Simulation summary

Pd2Au [C2/c] | DFT-r2SCAN | net moment 0.11 μB/atom
Ba2In3Ga [Cm] | DFT-r2SCAN | colour CIELAB (L*) 82 | colour CIELAB (a*) 1 | colour CIELAB (b*) -2 | colour CIELAB (C*) 2
CsNaNpBr5 [C2/c] | r2SCAN+U | sizes of spin moments (with spin-orbit coupling, Np) 3.65 μB | net spin moment (with spin-orbit coupling) 3.88 μB per formula unit
BiZrGe2O8 [I-4m2] | DFT-r2SCAN | interband ε2 (0.5 eV) 0.00 | interband ε2 (0.75 eV) 0.00 | interband ε2 (1 eV) 0.00 | interband ε2 (1.25 eV) 0.00 | interband ε2 (1.5 eV) 0.10 | interband ε2 (2 eV) 1.5
WIrPt [Imm2] | DFT-r2SCAN | unscreened plasma energy of free electrons 6.36 eV | least unscreened plasma energy over polarisations 3.89 eV | sunlight absorbed by an opaque piece 37 % | daylight through a 10 nm film 12 % | width of hyperbolic range 0.00 eV | mean interband ε2 from 800 to 2500 nm 31
C12H9MnO3S [P21/m] | r2SCAN+rVV10 | mean electron mass 2.70 m_e
Tm2Mn2O7 [Fd-3m] | r2SCAN+U | shear modulus 128 GPa | Young's modulus 321 GPa | Poisson ratio 0.25 | density 7.87 g/cm³ | hydrostatic bulk modulus 217 GPa | universal anisotropy index 0.00
Sc2Zn16Ga [R3m] | DFT-r2SCAN | bulk modulus 97 GPa